Simulation summary

We ran DFT-r2SCAN on an O atom (bonded to 2 In and 1 Ga; 3.55 Å from the defect) at interstitial H (charge +1; as a hydroxyl; nearest metals Ga at 2.5 Å, In at 2.7 Å, In at 2.7 Å, In at 2.8 Å and Zn at 3.1 Å) in amorphous InGaZnO₄ with a low mass density of 5.53 g cm⁻³ (remark: not checked against measurements; a learned potential made the glass; without the cell's charged background, about 0.2 eV higher per unit of positive charge; with the core hole its sign may differ) and found that its O 1s BE shift (initial state only) vs. mean O BE of the defect-free film is -0.34 eV and its O 1s BE shift (initial state only, same atom, defective minus pristine) is 0.11 eV.